Ba2SiS4 in P2_1/m; DD-RSH-CAM with spin-orbit coupling; calculated electronic band gap: 4.9 eV
half-Heusler ThPtSn; r2SCAN meta-GGA; V/N: 26 Å3/atom
Ba2ZnHfSnO3 in P4/nmm; r2SCAN meta-GGA; total magnetic moment per atom: 0.0 Bohr magnetons per atom
calcite-type InBO3; r²SCANh; enthalpy of formation: -2.3 eV atom⁻¹
TiCo2Ni in P4/mmm, interstitial H (H_i); r2SCAN meta-GGA; H binding energy (one added atom): 0.04 eV; volume occupied by a single inserted H atom: 0.4 Å^3; change in total magnetic moment of the cell on adding one H atom: -0.98 μB; total moment difference M_tot(host) − M_tot(host + one H atom): 0.98 μB
Ni12Ge3Te2 in I-4m2; r²SCAN+rVV10; calculated density: 8.87 g cm⁻³; decomposition energy (negative if stable): 63 meV atom⁻¹; E_coh per atom: 4.66 eV atom⁻¹; N(EF): 0.35 per eV per atom
Ba2AlSbS2 in Pnma, neutral S-site vacancy (VS); HSE06 hybrid DFT; change in net spin moment caused by a single vacancy: 0.00 μB
BaCaYRu4Si4 in Cmmm; r2SCAN meta-GGA; V/N: 21 Å3/atom
LaNb2O6 in Pmma; r²SCANh; total magnetic moment per atom: 0.1 Bohr magnetons per atom
V5O9 in C2/m; r2SCAN meta-GGA; compression modulus: 81 GPa
ScHf6TaGe16 in P1; r2SCAN meta-GGA; compression modulus: 119 GPa
ThOTe in P4/nmm; r²SCAN+rVV10; calculated density: 9.58 g cm⁻³; E_coh per atom: 6.84 eV atom⁻¹ [measured: density 9.72 g/cm³ (PbFCl type, X-ray density, X-ray diffraction)]